Computed values

DFT (r2SCAN) run on Na2PdCl4 (sodium palladium chloride) (space group P4/ncc), (101) facet, Cl termination above Cl finished: tensile surface stress averaged over directions = 0.1 N/m